[r²SCAN] 4H-silicon carbide in #186, H–Sc complex (H_i–Sc_Si), 4H polytype, charge 0, on the Si site with 4 C at 1.88 to 1.89 Å (remark: such values missed their lab check): C 1s binding energy shift relative to defect-free bulk in the initial-state approximation (single atom 0.5 Å from the defect centre) = 0.50 eV, Si 2p binding energy shift relative to defect-free bulk in the initial-state approximation (single atom 2.0 Å from the defect centre) = 0.31 eV, ΔE_B(Si 2p) relative to the perfect crystal (initial state, mean of 2 atoms 2.1 Å from the defect centre) = 0.31 eV, C 1s binding energy shift relative to defect-free bulk in the initial-state approximation (single atom 3.0 Å from the defect centre) = 0.33 eV, ΔE_B(C 1s) relative to the perfect crystal (initial state, mean of 2 atoms 3.1 Å from the defect centre, 3rd highest value among 3 kinds of site there) = -0.84 eV, initial-state C 1s core-level binding energy shift relative to the pristine crystal for an atom 3.1 Å from the defect center (2nd highest value among 3 inequivalent site types at that distance) = -0.77 eV